Calculated properties

crystal  space group  case  functional  remark  result
cubic Sr3GeO5  P-43m  neutral Ge monovacancy (V_Ge), 36-atom cell  PBEsol+SOC  -  net spin magnetization integrated over the cell 4 μ_B; maximum spin magnetic moment on a single atom 0.533 μ_B; largest orbital moment magnitude on any atom 0.002 μ_B
monoclinic AsS2  P21  substitutional Fe impurity at the S site (Fe_S) (site 4 of 8), 1 in 16  r2SCAN+rVV10  -  net spin magnetization integrated over the cell 2 μ_B; maximum spin magnetic moment on a single atom 2.427 μ_B
rhombohedral In6PAs5  R3  neutral As-on-In antisite defect (As_In) (site 4 of 4), 48-atom cell  LDA  -  net spin magnetization integrated over the cell 0.000 μ_B; maximum spin magnetic moment on a single atom 0.000 μ_B
Ba4SeTe3  Cmmm  neutral Ba vacancy (next to 2 Se and 4 Te), 32-atom cell  HSE06  doubtful  net spin magnetization integrated over the cell 2 μ_B
tetragonal tristrontium silicate (Sr3SiO5)  I4/mcm  substitutional La impurity at the Sr site (La_Sr) (10-fold site), 1 in 12  r²SCAN  doubtful  net spin magnetization integrated over the cell 0.904 μ_B
rhombohedral Sn3SrCs4Se9  R3  neutral Cs monovacancy (V_Cs) (8-fold site), 34-atom cell  r²SCAN  -  net spin magnetization integrated over the cell 1 μ_B; maximum spin magnetic moment on a single atom 0.173 μ_B
c-zirconium(IV) nitride  I-43d  substitutional Mn impurity at the Zr site (Mn_Zr), 1 in 12  GAM  doubtful: the moment doesn't fit the electron count, so bands are partly filled on this k-mesh  net spin magnetization integrated over the cell 3.371 μ_B; maximum spin magnetic moment on a single atom 3.786 μ_B
tetragonal AlHg2LiSe4  I-4  substitutional Ag impurity at the Hg site (Ag_Hg) (site 1 of 2), 1 in 10  r2SCAN+D3(BJ)-ATM  -  net spin magnetization integrated over the cell 1 μ_B; maximum spin magnetic moment on a single atom 0.128 μ_B
Pt3VS2Se6  -  substitutional Bi impurity at the S site (Bi_S) (next to 3 Pt) in a sheet, 1 in 6  r2SCAN+D3(BJ)  -  net spin magnetization integrated over the cell 2.063 μ_B; maximum spin magnetic moment on a single atom 1.205 μ_B
CrBO4  I-4  neutral B interstitial, 30-atom cell  N12  -  net spin magnetization integrated over the cell 7.999 μ_B; maximum spin magnetic moment on a single atom 2.808 μ_B
monoclinic AlGa3SiO8  Cm  substitutional N impurity at the O site (N_O) (site 6 of 8), 1 in 16  vdW-DF-cx  -  net spin magnetization integrated over the cell 0.999 μ_B; maximum spin magnetic moment on a single atom 0.500 μ_B
orthorhombic lithium manganese phosphate (LiMnPO4)  Cmcm  neutral O monovacancy (V_O) (3-fold site), 28-atom cell  BLYP  not the ground state  net spin magnetization integrated over the cell 20 μ_B; maximum spin magnetic moment on a single atom 4.493 μ_B
trigonal Zn2HgSeTe2  P3m1  substitutional As impurity at the Se site (As_Se) (next to 4 Zn), 1 in 6  PBEsol  doubtful  net spin magnetization integrated over the cell 0.475 μ_B; maximum spin magnetic moment on a single atom 0.050 μ_B
trigonal ZnCd2S2Te  P3m1  neutral Cd monovacancy (V_Cd) (site 1 of 4), 36-atom cell  r²SCAN  doubtful  net spin magnetization integrated over the cell 0.264 μ_B; maximum spin magnetic moment on a single atom 0.051 μ_B
HfSnPtS6  -  Bi substituting for Pt in a sheet, 1 in 4  WC  doubtful  net spin magnetization integrated over the cell 0.500 μ_B; maximum spin magnetic moment on a single atom 0.048 μ_B
cubic Hf3N4  I-43d  Ir substituting for Hf, 1 in 12  PBEsol+SOC  doubtful: the moment doesn't fit the electron count, so bands are partly filled on this k-mesh  net spin magnetization integrated over the cell 0.851 μ_B; maximum spin magnetic moment on a single atom 0.345 μ_B; largest orbital moment magnitude on any atom 0.072 μ_B
Cu2TlAlSe4  I-42m  Mn substituting for Cu, 1 in 8  r²SCAN  doubtful: the moment doesn't fit the electron count, so bands are partly filled on this k-mesh  net spin magnetization integrated over the cell 4.667 μ_B; maximum spin magnetic moment on a single atom 4.344 μ_B
cubic IrTaSi  F-43m  substitutional As impurity at the Si site (As_Si), 1 in 16  r²SCAN  doubtful: the moment doesn't fit the electron count, so bands are partly filled on this k-mesh  net spin magnetization integrated over the cell 0.778 μ_B; maximum spin magnetic moment on a single atom 0.039 μ_B
trigonal ordered Cs1.5Na0.5MoO4  P-3m1  neutral Cs monovacancy (V_Cs) (6-fold site), 28-atom cell  HSE06  -  net spin magnetization integrated over the cell 1 μ_B
keatite (SiO2)  P43212  Zn substituting for Si (site 1 of 2), 1 in 12  N12  -  net spin magnetization integrated over the cell 2 μ_B; maximum spin magnetic moment on a single atom 0.377 μ_B
BaAl2Ti2O8  P-3  Ge substituting for Al, 1 in 4  r²SCAN  -  net spin magnetization integrated over the cell 1 μ_B; maximum spin magnetic moment on a single atom 0.590 μ_B
CaPS3  R-3  neutral P-on-S antisite, 40-atom cell  r2SCAN+D3(BJ)  -  net spin magnetization integrated over the cell 1 μ_B; maximum spin magnetic moment on a single atom 0.360 μ_B
SbAsO3  -  neutral Sb monovacancy (V_Sb) in a sheet, 30-atom cell  LDA  -  net spin magnetization integrated over the cell 1 μ_B; maximum spin magnetic moment on a single atom 0.435 μ_B
wurtzite-derived magnesium germanium nitride  -  substitutional Ni impurity at the Ge site (Ni_Ge), 1 in 8  PBEsol  -  net spin magnetization integrated over the cell 2 μ_B; maximum spin magnetic moment on a single atom 1.019 μ_B